Calculated properties

Pb2Si6C7Ge [R3m, no. 160]
functional: r2SCAN meta-GGA
DOS near E_F (about ±0.4 eV): 0.102 states/eV per atom

AlHf5 [P-62m, no. 189]
functional: HSE12s
calculated band gap: 0.00 eV

SnAg2BaSe4 [I-42m, no. 121]
functional: HSE06 hybrid DFT
heat of formation: -0.87 eV/atom

LaMnGe [Pmmn], spins 90° spiral
functional: r2SCAN meta-GGA
remark: doubtful
volume: 22.9 Å3/atom

GaBa4 [I4/m, no. 87]
functional: DFT (PBEsol)
volume: 46.4 Å3/atom

GaNiZr4 [P4/mcc, no. 124], at 6 GPa
functional: DFT (PBEsol)
volume: 17.9 Å3/atom

GaSCl [Amm2]
functional: RPA@r²SCAN
heat of formation: -0.91 eV/atom

Ga3Se2S [P3m1, no. 156], -1.5% biaxial strain in the (0001) plane
functional: PBEsol+D3(BJ)
calculated minimum direct energy gap: 1.253 eV

RbF5 [I4_1/amd, no. 141], on the lattice of KF5
functional: DFT-LDA
calculated band gap: 1.14 eV

MnCo7 [P-6m2]
functional: DFT-LDA
remark: doubtful
incompressibility: 259 GPa

InZrMg [P4/nmm, no. 129]
functional: HSE06 hybrid DFT
remark: without LO-TO splitting
highest optical phonon frequency at Γ: 215 cm-1

VZrHf2N4 [Pmmm, no. 47], at 9 GPa
functional: HISS
DOS near E_F (about ±0.2 eV): 0.190 states/eV per atom
spin polarization near the Fermi level: -2.28 %
maximum local spin moment: 2.186 μB

GaZnY [Imm2, no. 44]
functional: PET-OMAD-S (machine-learned potential)
lowest zone-centre optic mode frequency (negative when imaginary): 74.93 cm-1

Al2Ge2TeSe [P2/m, no. 10]
functional: SG4
hole effective mass (harmonic mean over directions): 0.296 m0

Cd2Ir4WMo [P4/mmm, no. 123]
functional: PET-OMat-S (machine-learned potential)
volume: 16.1 Å3/atom

Ga3In3NP4As [P1, no. 1], +0.75% biaxial strain in the (010) plane
functional: DFT (PBEsol)
E_strain: 1.092 meV atom⁻¹
mean biaxial stress (tension positive): 1.095 GPa

Mn2FeSi [F-43m]
functional: SevenNet-l3i5 (machine-learned potential)
incompressibility: 225 GPa

GaAu2Te3 [Cc, no. 9]
functional: N12
heat of formation: -0.13 eV/atom

Zr3In2Ga [P4/mmm], -2.25% uniaxial strain along [100]
functional: r2SCAN meta-GGA
DOS near E_F (about ±0.2 eV): 0.640 states/eV per atom
E_strain: 5.251 meV atom⁻¹
uniaxial tensile stress (negative in compression): -3.376 GPa

ZrIn2C [P6_3/mmc, no. 194]
functional: BEEF-vdW
lowest zone-centre optic mode frequency (negative when imaginary): 32.32 cm-1

Rh8Mo [I4/mmm, no. 139], -3% biaxial strain in the (001) plane, other dimensions held
functional: PBEsol+DMFT
largest screened d-shell local moment in the paramagnetic phase: 0.091 μB
max. instantaneous d moment: 1.764 μB
ratio of the quasiparticle effective mass to the band mass: 1.177

Mn23B6 [Fm-3m, no. 225], at 1.5 GPa
functional: PBEsol+DMFT
largest screened d-shell local moment in the paramagnetic phase: 2.517 μB
max. instantaneous d moment: 2.973 μB

MoW5Ta6 [Immm, no. 71]
functional: DFT (PBEsol)
lowest zone-centre optic mode frequency (negative when imaginary): 118.5 cm-1

IrFe4Ti5 [P4/mmm, no. 123]
functional: SevenNet-0 (machine-learned potential)
incompressibility: 183 GPa

MgUBa2S6 [Fm-3m, no. 225]
functional: MGGAC
hole effective mass (harmonic mean over directions): 0.686 m0

Mo3NbS7Se [P3m1, no. 156]
functional: r²SCAN+D3(BJ)
mass density: 5.101 g cm⁻³
mean nearest-neighbour distance: 2.429 angstrom
unit-cell parameter a: 3.226 angstrom
cell length c: 24.71 angstrom
mean distance d_avg of the 6 nearest atoms from the Nb site: 2.448 angstrom

TiBi2CaO6 [R3, no. 146], at 16 GPa
functional: DFT (PBEsol)
hole effective mass (harmonic mean over directions): 0.895 m0

Ni3Pt4Ir2Fe3 [P2/m, no. 10]
functional: HSE06 hybrid DFT
DOS near E_F (about ±0.4 eV): 0.287 states/eV per atom
spin polarization near the Fermi level: -16.63 %
maximum local spin moment: 3.662 μB

MnFe2 [Cmcm, no. 63]
functional: r2SCAN meta-GGA
θ_D^el: 651.8 K

Sn4MoC5 [P3m1, no. 156]
functional: r²SCAN+rVV10
optical reflectance for 589 nm light: 28.33 %
RI at 589 nm: 3.030
absorption index k at 589 nm: 0.819
RI at 193 nm: 2.183
absorption index k at 193 nm: 2.185

CuPt5 [P-62m, no. 189]
functional: SevenNet-l3i5 (machine-learned potential)
isotropic shear modulus μ (Hill approximation): 49.58 GPa
VRH Young's modulus: 137.7 GPa
single-crystal elastic constant C11: 291.7 GPa
single-crystal elastic constant C12: 188.3 GPa
single-crystal elastic constant C13: 147.2 GPa
single-crystal elastic constant C33: 303.9 GPa

C20H20S2 [P-1, no. 2]
functional: GW (G₀W₀@HSE06)
calculated band gap: 4.84 eV